First-principles data

* Cs4RuO4 (100) [I4/m], 4.3 Å thin film: r2SCAN meta-GGA (remark: not the ground state) CBM depth below vacuum 1.00 eV
* Pd13Pt2Au18 [P1], closely spaced impurity pair: GAM electronic DOS in a window of about ±0.4 eV centered on the Fermi energy 0.631 states/eV per atom
* TiVW4N6 [Pm], neutral N monovacancy (site 1 of 6), vs. pure elements, 24 atoms/cell: PET-OMat-S (machine-learned potential) formation energy E_f 1.70 eV
* magnesium tin nitride, slab cut parallel to the (100) plane, ~9 Å thick ({10-10} of the parent hexagonal lattice): HSE12 ionisation energy 5.50 eV
* ZnGaNO (010) [Pmc2_1], 16.7 Å thin film: r2SCAN meta-GGA ionisation energy 5.97 eV
* Sc2ZrCo3 [P4/mmm]: HSE06 hybrid DFT electronic DOS in a window of about ±0.4 eV centered on the Fermi energy 0.391 states/eV per atom, spin polarisation in the vicinity of the Fermi level 10.49 %, highest spin moment of any atom 1.582 Bohr magnetons
* V3Cr2 (001) [I4/mmm], 14.5 Å thin film: optB86b-vdW (remark: doubtful: it includes the strain energy of another functional's geometry) surface energy per unit area 2.96 J m⁻²
* Sr2Ag6In [P-3m1]: DFT (PBEsol) atomic volume 22.4 Å^3/atom
* CaAl2SiO6 [Cc], Sn on the Al site (6-fold site), substituted fraction x = 1/8: HSE06 hybrid DFT calculated largest gap near E_F 3.617 eV, calculated gap between the highest occupied and lowest unoccupied levels 1.087 eV, total spin magnetic moment of the cell 1 Bohr magnetons, highest spin moment of any atom 0.225 Bohr magnetons
* CrPd5Au6 [Immm]: DFT (PBEsol) (remark: not the ground state) B_0 183 GPa
* Zr5Ge3N [P6_3/mcm]: HSE06 hybrid DFT B_0 157 GPa
* RuCuO4 [P21/c], (010) surface, 8.7 Å film: HSE06 hybrid DFT WF 6.76 eV